Formula  Symmetry  Functional  Volume per atom [Å³ per atom]
CuAlSeS  I2_12_12_1  r²SCAN  19.9
MgCN2  R-3m  r²SCAN  10.9
HfMoSb4  Cm  LDA  21.9
Nb3Mo2  P-3m1  r²SCAN+rVV10  17.3